orthorhombic HfTi₆Bi in Amm2
functional: r2SCAN
plasma frequency ωp: 1.39 eV
vF,rms: 1.14 ×10⁵ m/s
ρ0 × λ: 32.4 ×10⁻¹⁶ Ω m²
plasma frequency along the direction where it is lowest: 1.29 eV
maximum plasma energy ħω_p: 1.54 eV
product of resistivity and electron mean free path along the most favourable axis: 29.4 ×10⁻¹⁶ Ω m²

monoclinic Sr₃Co₂TiO₉ in C2
functional: r2SCAN+U
plasma frequency ωp: 1.05 eV
vF,rms: 2.33 ×10⁵ m/s
ρ0 × λ: 129 ×10⁻¹⁶ Ω m²
plasma frequency along the direction where it is lowest: 0.82 eV
maximum plasma energy ħω_p: 1.38 eV
product of resistivity and electron mean free path along the most favourable axis: 76.3 ×10⁻¹⁶ Ω m²

Li3Pt2Ge2 in R-3m
functional: r2SCAN
plasma frequency ωp: 6.27 eV
vF,rms: 8.72 ×10⁵ m/s
ρ0 × λ: 11.6 ×10⁻¹⁶ Ω m²
plasma frequency along the direction where it is lowest: 3.45 eV
maximum plasma energy ħω_p: 7.28 eV
product of resistivity and electron mean free path along the most favourable axis: 9.06 ×10⁻¹⁶ Ω m²

orthorhombic Sc₂MgRh in Immm
functional: r2SCAN
plasma frequency ωp: 3.22 eV
vF,rms: 4.09 ×10⁵ m/s
ρ0 × λ: 21.1 ×10⁻¹⁶ Ω m²
plasma frequency along the direction where it is lowest: 2.92 eV
maximum plasma energy ħω_p: 3.39 eV
product of resistivity and electron mean free path along the most favourable axis: 17.9 ×10⁻¹⁶ Ω m²

rhombohedral La₄Y₃ScTe₈ in R3̄m
functional: r2SCAN+rVV10
plasma frequency ωp: 4.56 eV
vF,rms: 6.17 ×10⁵ m/s
ρ0 × λ: 15.6 ×10⁻¹⁶ Ω m²
plasma frequency along the direction where it is lowest: 4.48 eV
maximum plasma energy ħω_p: 4.70 eV
product of resistivity and electron mean free path along the most favourable axis: 14.6 ×10⁻¹⁶ Ω m²

SmOs2B2 in Fddd
functional: r2SCAN
plasma frequency ωp: 2.83 eV
vF,rms: 3.83 ×10⁵ m/s
ρ0 × λ: 25.7 ×10⁻¹⁶ Ω m²
plasma frequency along the direction where it is lowest: 1.92 eV
maximum plasma energy ħω_p: 3.20 eV
product of resistivity and electron mean free path along the most favourable axis: 20.9 ×10⁻¹⁶ Ω m²

tetragonal FeCoAl₂ in I4/mmm
functional: r2SCAN
plasma frequency ωp: 3.50 eV
vF,rms: 5.12 ×10⁵ m/s
ρ0 × λ: 20.9 ×10⁻¹⁶ Ω m²
plasma frequency along the direction where it is lowest: 3.41 eV
maximum plasma energy ħω_p: 3.69 eV
product of resistivity and electron mean free path along the most favourable axis: 20.4 ×10⁻¹⁶ Ω m²

orthorhombic Dy₃Ru₄Si₁₂ in Cmce
functional: r2SCAN
plasma frequency ωp: 1.91 eV
vF,rms: 3.33 ×10⁵ m/s
ρ0 × λ: 48.3 ×10⁻¹⁶ Ω m²
plasma frequency along the direction where it is lowest: 1.86 eV
maximum plasma energy ħω_p: 1.95 eV
product of resistivity and electron mean free path along the most favourable axis: 46.2 ×10⁻¹⁶ Ω m²

rhombohedral Zr₃NbN₄ in R3̄m
functional: r2SCAN
plasma frequency ωp: 7.27 eV
vF,rms: 8.19 ×10⁵ m/s
ρ0 × λ: 8.05 ×10⁻¹⁶ Ω m²
plasma frequency along the direction where it is lowest: 6.48 eV
maximum plasma energy ħω_p: 7.63 eV
product of resistivity and electron mean free path along the most favourable axis: 7.24 ×10⁻¹⁶ Ω m²

tetragonal PdAg₁₂Au₃ in P4/mmm
functional: r2SCAN
plasma frequency ωp: 6.93 eV
vF,rms: 11.2 ×10⁵ m/s
ρ0 × λ: 12.3 ×10⁻¹⁶ Ω m²
plasma frequency along the direction where it is lowest: 6.92 eV
maximum plasma energy ħω_p: 6.95 eV
product of resistivity and electron mean free path along the most favourable axis: 12.2 ×10⁻¹⁶ Ω m²

triclinic ordered Sr₀.₅Ca₃.₅Mn₃TiO₁₁ in P1
functional: r2SCAN+U
plasma frequency ωp: 1.47 eV
vF,rms: 4.63 ×10⁵ m/s
ρ0 × λ: 111 ×10⁻¹⁶ Ω m²
plasma frequency along the direction where it is lowest: 1.25 eV
maximum plasma energy ħω_p: 1.76 eV
product of resistivity and electron mean free path along the most favourable axis: 86.0 ×10⁻¹⁶ Ω m²

orthorhombic La₃Ag₄Sn₂Ge₂ in Immm
functional: r2SCAN
plasma frequency ωp: 2.61 eV
vF,rms: 4.99 ×10⁵ m/s
ρ0 × λ: 39.0 ×10⁻¹⁶ Ω m²
plasma frequency along the direction where it is lowest: 1.92 eV
maximum plasma energy ħω_p: 3.45 eV
product of resistivity and electron mean free path along the most favourable axis: 24.5 ×10⁻¹⁶ Ω m²

monoclinic Zr₂Co₂Ga in C2/c
functional: r2SCAN
plasma frequency ωp: 2.19 eV
vF,rms: 2.33 ×10⁵ m/s
ρ0 × λ: 26.6 ×10⁻¹⁶ Ω m²
plasma frequency along the direction where it is lowest: 1.82 eV
maximum plasma energy ħω_p: 2.36 eV
product of resistivity and electron mean free path along the most favourable axis: 23.8 ×10⁻¹⁶ Ω m²

hexagonal Ni₃Si (trinickel silicide) in P6₃/mmc
functional: r2SCAN
plasma frequency ωp: 4.35 eV
vF,rms: 3.99 ×10⁵ m/s
ρ0 × λ: 11.2 ×10⁻¹⁶ Ω m²
plasma frequency along the direction where it is lowest: 3.45 eV
maximum plasma energy ħω_p: 5.73 eV
product of resistivity and electron mean free path along the most favourable axis: 6.29 ×10⁻¹⁶ Ω m²

orthorhombic Zr₃Ir₂PdZnGa₂ in Amm2
functional: r2SCAN
plasma frequency ωp: 3.39 eV
vF,rms: 4.24 ×10⁵ m/s
ρ0 × λ: 19.9 ×10⁻¹⁶ Ω m²
plasma frequency along the direction where it is lowest: 2.15 eV
maximum plasma energy ħω_p: 4.94 eV
product of resistivity and electron mean free path along the most favourable axis: 10.7 ×10⁻¹⁶ Ω m²

triclinic Mn₈O₁₃F₃ in P1
functional: r2SCAN+U
plasma frequency ωp: 0.49 eV
vF,rms: 1.33 ×10⁵ m/s
ρ0 × λ: 317 ×10⁻¹⁶ Ω m²
plasma frequency along the direction where it is lowest: 0.43 eV
maximum plasma energy ħω_p: 0.55 eV
product of resistivity and electron mean free path along the most favourable axis: 224 ×10⁻¹⁶ Ω m²